Calculated properties

- a free-standing (011) film of 8 cation layers cut from monoclinic (P21/c) HfO2, with 3 HCl taken up on each face per 37 Å² cell: one-shot HSE06 on r²SCAN+rVV10 orbitals and geometries (remark: not checked against measurements; some molecules are loosely bound and turn easily; sensitive to the arrangement of H; the k-mesh can miss a band edge) IP (average of both sides) 8.92 eV, χ (mean of both faces) 3.66 eV, theoretical band-gap energy (counting any surface states) 5.26 eV
- CH3NHCH2CH on Ni(111): r²SCAN+rVV10//rev-vdW-DF2 (remark: the same calculation in rev-vdW-DF2 missed its lab check) formation energy (gas-phase references: CH4, NH3, H2) 2.41 eV
- non-crystalline InGaZnO4 formed by cooling at 3 kelvin per picosecond, 20 O atoms (those within 4 Å of the defect) at an O vacancy holding one H (charge -1; as H on metal; the missing O was bonded to 2 In and 1 Zn; nearest metals Zn at 1.4 Å, Ga at 1.5 Å, In at 2.4 Å, Zn at 2.9 Å and Zn at 3.5 Å): r²SCAN (remark: not checked against measurements; a learned potential made the glass; metals trap two of the electrons, and in HSE06 such forms are almost never as stable as charge +1; without the cell's charged background, about 0.2 eV higher per unit of positive charge) mean initial-state O 1s core-level shift (CLS) in binding energy vs. the same atoms without the defect -0.04 eV
- Ga9 Pt2 Y3 (space group No. 71), structure optimized with r2SCAN, axes chosen so that c > b > a: r²SCAN + Boltzmann transport with a constant mean free path (remark: this method missed its lab check; a component's sign depends on the scattering that is assumed; so anisotropic that a polycrystal's value can lie far from the mean) ordinary RH (B ∥ a, B → 0, 295 K) 3.90 ×10⁻¹⁰ m³/C, weak-field ordinary Hall coefficient at 295 K with the magnetic field along the b axis 1.56 ×10⁻¹⁰ m³/C, 295 K low-field ordinary Hall coefficient (B along c, electrons negative, holes positive) -0.896 ×10⁻¹⁰ m³/C, ordinary RH at 295 K (low-field limit, directional average, negative if electron-like) 1.52 ×10⁻¹⁰ m³/C
- C (space group Fd-3m), Cu on C's site, in its lowest form at each charge: HSE06 (2-/1-) defect level above the top of the valence band 4.04 eV, pressure derivative of the (-1/-2) level position above the valence-band maximum 3 meV/GPa, pressure coefficient of EC − ε(-1/-2) 2 meV/GPa
- a-In–Ga–Zn–O with cation ratio In:Ga:Zn = 4:1:1, O atom (bonded to 3 In and 1 Zn; 2.62 Å from the defect) at an O vacancy holding one H (charge -1; as H on metal; the missing O was bonded to 3 In and 1 Zn; nearest metals Zn at 1.6 Å, In at 2.1 Å, In at 2.2 Å, In at 3.6 Å and In at 3.7 Å): HSE06 on r²SCAN geometries (remark: such values missed their lab check; a learned potential made the glass; it may ionize in a larger cell; metals trap two of the electrons, and in HSE06 such forms are almost never as stable as charge +1; includes a lasting rearrangement of the glass; the sign means little, as η is near 1) ¹⁷O NMR quadrupolar coupling parameter C_Q -2.25 MHz
- Au (space group Fm-3m), Re on Au's site: GGA-PBEsol (remark: this method missed its lab check) relaxation volume -2.1 Å^3, dE_f/dε for biaxial strain in the (111) plane, tension positive 14 meV/%, dE_f/dε (uniaxial stress ∥ [100], tensile ε > 0) 2 meV/%
- interstitial Ir in amorphous Ta4N, relaxation started from the biggest holes in the network, averaged over sites: PBEsol on r²SCAN geometries (remark: not checked against measurements; a learned potential made the glass) solution energy with respect to elemental bulk Ir -1.23 eV
- cubic BAs (space group No. 216), As-on-B antisite defect (As_B), q = 0: r²SCAN (remark: such values missed their lab check, which had only other elements) initial-state B 1s core-level binding-energy shift relative to the perfect crystal, averaged over 3 atoms 3.4 Å from the defect center 0.11 eV, boron 1s initial-state chemical shift in binding energy, referenced to the perfect lattice and averaged over the 6 atoms in the lower-valued of 2 distinct sets lying 3.5 Å from the centre of the defect 0.10 eV, initial-state B 1s core-level binding energy shift relative to the pristine crystal, averaged over 3 atoms at 3.5 Å from the defect center (higher value of 2 inequivalent site types at that distance) 0.18 eV
- ordered Hf0.5Zr0.5O2 (space group No. 7), Cu dopant on a Hf site (Cu_Hf), net spin moment: 2 μB for charge -1, 1 μB for charge -2: HSE06 (remark: such values missed their lab check) full width at half maximum of the emission band at 0 K for electron capture at charge -1 0.55 eV
- clean W(110), reaction Hf(NO3)4 → HfN3O10* + O* + NO* (in which further bonds part too), lateral cell area 1.13 nm², under 10 Pa of gas: transition-state theory on rev-vdW-DF2//r²SCAN+rVV10 (remark: this method missed its lab check on sticking probabilities; a lower, reacted state exists; an upper limit; no saddle was found) log10 of the reaction probability per impingement at T = 250 °C 0.0
- V lattice-matched in-plane to an Ir(111) substrate: rev-vdW-DF2 (remark: the same calculation in r2SCAN+rVV10 missed its lab check on wetting) layer 1 addition energy per atom, relative to the equilibrium bulk metal (negative: wets) -0.22 eV, formation energy per atom of monolayer 2 relative to the unstrained bulk metal -0.15 eV, formation energy per atom of monolayer 3 relative to the unstrained bulk metal 0.08 eV, change in surface energy on adding the first monolayer, relative to the bulk metal -0.54 J m⁻², energy cost per atom of placing the first monolayer in the second layer, with the substrate's top layer above it -1.16 eV
- Heusler LuNi2Sn (space group Fm-3m), r2SCAN structure: PBEsol + Boltzmann transport with a constant mean free path (remark: the same calculation in r2SCAN missed its lab check) ordinary Hall coefficient R0 in the weak-field limit at 295 K (negative for electron-like carriers) 0.880 ×10⁻¹⁰ m³/C
- Te-doped GaAs (F-43m, 6.9×10²⁰ cm⁻³, 3.12% of As sites substituted), periodically repeated neutral dopants, lattice constants fixed at the undoped r2SCAN values, no SOC: HSE06 on r²SCAN geometries (remark: this method missed its lab check; the sampled k-points may miss some valleys) blue shift of the absorption edge of the undoped host at the same electron concentration in jellium 0.771 eV, Drude effective mass of the pure host with as many conduction electrons on a homogeneous positive background 0.194 mₑ, unscreened plasma energy Ep of the undoped host with an equal conduction-electron density on a uniform positive background 2.21 eV
- I atom elimination from SiHFClI upon gas-phase electron capture to leave the SiHFCl⁻ anion: r²SCAN-D4//ωB97X-D3(BJ) (remark: not checked against measurements) 0 K thermochemical limit for the reaction 1.30 eV
- bcc Mo Σ3 (111)[1-10] symmetric tilt grain boundary containing Al solute, solute coverage of one atom per 0.69 nm²: RPBE (remark: only its sign in r2SCAN was checked against measurements) Rice-Wang embrittlement energy per solute atom, signed negative for embrittlers and positive for cohesion enhancers, solute at its lowest-energy site on either fracture surface -0.42 eV
- bare Pt(111), Cl atom (in Cl3Hf; bonded to Hf, and to Pt of the surface) of the adsorbed product of the step HfCl4 → HfCl3* + Cl*, coverage 0.94 per nm²: r²SCAN on r²SCAN+rVV10 geometries (remark: the program warned about the relaxation's electronic state; the product may have lower forms) net Bader charge of the chlorine atom in the ground state -0.54 e, final-state Bader charge of Cl, including the core-hole charge 0.01 e, change in adsorbate Bader electron population from the ground state to the core-hole state (overestimates electron transfer) 0.55
- single argon atom on a suspended graphene membrane with one six-membered ring removed and the 6 pore-rim atoms replaced by oxygen: transition-state theory on rev-vdW-DF2 on r²SCAN+rVV10 geometries (remark: not checked against measurements; rough, by a factor of ten or more; no tunnelling) log10 of the permeation rate per pore in s⁻¹ from the gas at 1 bar and 25 °C -1.0, log10 of the permeation rate per pore in s⁻¹ from the gas at 1 bar and 400 °C 3.1
- gas-phase reaction Cu(thd)2 + H2 → CuH(thd) + Hthd, thd: 2,2,6,6-tetramethyl-3,5-heptanedionato: ωB97M-V//PBE0-D3(BJ) (remark: not checked against measurements) reaction enthalpy ΔHr at T = 298 K 140.2 kJ/mol, Gibbs free energy change of the reaction at 298 K and 1 bar 113 kJ/mol, Gibbs free energy change of the reaction at 500 K and 1 bar 92 kJ/mol, Gibbs free energy change of the reaction at 700 K and 1 bar 72 kJ/mol
- reaction Sc(N(CH3)2)3* → Sc(CH3NCH2)(N(CH3)2)2* + H* on Al/Sc-terminated Al3Sc(111): harmonic transition-state theory on RPBE//rev-vdW-DF2 log10 kf(200 °C) in s⁻¹ 5.0, log10 kf(300 °C) in s⁻¹ 6.4, log10 kf(400 °C) in s⁻¹ 7.4, base-10 logarithm of the per-site reverse rate constant in s⁻¹ at 300 °C and unit coverages 6.2, common logarithm of the reaction probability per molecule striking the surface from the gas at 300 °C -7.7
- amorphous Ga-Zn oxide (Ga:Zn = 1:5), O atom (bonded to 2 Ga and 2 Zn; 3.46 Å from the defect) at an O vacancy (charge +2; the missing O was bonded to 1 Ga and 2 Zn; nearest metals Zn at 2.0 Å, Ga at 2.0 Å, Zn at 2.5 Å, Zn at 3.2 Å and Ga at 3.2 Å): r²SCAN (remark: such values missed their lab check; a learned potential made the glass) ¹⁷O NMR quadrupolar coupling parameter C_Q -2.30 MHz, quadrupole asymmetry parameter η 0.39
- a-SiO2 with OH:Si = 1:6 (Si36O75H6 cell), one Xe atom: PBE0-D3(BJ) on r²SCAN+rVV10 geometries (remark: not checked against measurements; the glass is a bond-switching model) median of ETS − E_gas for permeation over 5 cells (TS: highest point of the easiest path through the glass, gas: free-gas reference state) 1.91 eV, energy barrier for diffusion along the easiest path through the glass (highest point minus lowest-energy site, median of 5 supercells) 2.36 eV
- 4H-SiC(0001) with all other sites capped by H, reaction SiCl2(g) → SiCl2* (addition to dangling bonds; the Si atom bridges the two sites) at two neighbouring top atoms (bare Si and bare Si), 0.98 nm² surface cell: rev-vdW-DF2//r²SCAN+rVV10 (remark: not checked against measurements; its electronic state is in doubt) reaction energy relative to the separated reactants -2.80 eV
- gas-phase reaction B(OEt)3 + H2O → B(OH)(OEt)2 + EtOH: ωB97M(2)//PBE0-D3(BJ) (remark: not checked against measurements) reaction enthalpy ΔHr at T = 298 K 7.3 kJ/mol
- nitrogen-on-oxygen substitutional defect in amorphous indium-gallium-zinc oxide (In:Ga:Zn molar ratio of 2:1:3), at an O site originally bonded to Ga at 1.86 Å, Zn at 1.95 Å, Ga at 1.95 Å, Fermi level at the conduction band minimum, against ½N2 and ½O2: DD-PBE0 (remark: a learned potential made the glass; not checked against measurements, and a related check on crystals missed; one site in one model) charged-state formation energy (q = +1) 5.36 eV, charged-state formation energy (q = -1) 3.26 eV
- H-adsorbed NiAl(110) (θ = 13.0 H/nm², initially adsorbate-free surface), removal of one surface atom as Ni(g), 0.92 nm² surface cell: rev-vdW-DF2//r²SCAN+rVV10 (remark: not checked against measurements; an upper bound) minimum removal energy over the sites sampled, any ligands coming from the surface 5.57 eV
- gaseous Ta(O)H⁺, doublet, cation of: hydridooxotantalum: ωB97X-D3(BJ) (remark: a ground state's spin is unsure) harm. freq. (mode 1/3, ascending) 645 cm⁻¹, harm. freq. (mode 2/3, ascending) 1129 cm⁻¹, harm. freq. (mode 3/3, ascending) 2008 cm⁻¹
- Al1 As1, Pb dopant on an Al site (Pb_Al): DD-RSH-CAM (remark: spin-orbit coupling matters here, and is left out; a lower state may be missing; this method missed its lab check) (0/1+) defect level above the top of the valence band 1.72 eV, (0/1+) defect level below the bottom of the conduction band 0.51 eV, (1-/0) defect level above the top of the valence band 2.03 eV, (1-/0) defect level below the bottom of the conduction band 0.20 eV
- gaseous MoMeCl2, name: dichloro(methyl)molybdenum: ωB97M-V without VV10//ωB97X-D3(BJ) (remark: not checked against measurements) average static electronic dipole polarizability 12.6 Å^3
- Au3In (space group Pmmn), with the a axis shorter than b: RPBE + Boltzmann transport (remark: the same calculation in r2SCAN missed its lab check) electrical resistivity due to phonon scattering at 673 K, current along a 25.4 μΩ cm, b-axis phonon-limited resistivity at 673 K 32.9 μΩ cm, ρc(673 K), phonon-limited 36.2 μΩ cm, ρph,avg at 673 K (average over directions) 30.8 μΩ cm
- aqueous [Al(SO4)(H2O)5]⁺, octahedral, singlet, ligand bound by 1 sulfuryl O; ligand, in any protonation state: sulfate: B3LYP-D4/C-PCM with no outer waters maximum harmonic vibrational wavenumber 3806 cm⁻¹
- amorphous SiO2 surface with 4.1 OH groups per nm² after tetrakis(dimethylamido)molybdenum reacts with O-H* to form O-Mo(NMe2)3* and release dimethylamine, H2 adsorbed, lateral cell area 1.45 nm², under 10 Pa of gas: transition-state theory on HSE06-D3(BJ)//r²SCAN+rVV10 (remark: not checked against measurements; one patch of a glass that a learned potential made; the adsorbed molecule has a nearly broken bond; the slab has a lower form) log10 of the equilibrium fractional coverage by the intact molecule at 250 °C, ignoring reactions -12.6